Calculations on the (11-20) face of La3NiAlS7 (space group P6_3, #173) (La-terminated, with La beneath) with r²SCAN yield an on-site magnetic moment μ of the outermost Ni atoms of 1.40 μ_B.

With r²SCAN, we obtain for Ba_Hf-In_Hf in m-HfO2 (remark: the host may rearrange around Ba_Hf–In_Hf(0); the host may rearrange around Ba_Hf–In_Hf(-1)) an acceptor ionization energy (0/-) of 0.24 eV.

With HSE06, we obtain for a random solid solution of MgTe1−xSex (x = 0.896) (space group P6_3mc, #186) a calculated SOC-corrected band gap of 3.18 eV.

With HSE06, we obtain for Al_Zn-Ga_Zn in InGaZnO4 (space group P2/m, #10) (modeled as an ordered alloy) (remark: shallow levels aren't counted) an equilibrium charge state over the whole gap of 2 e.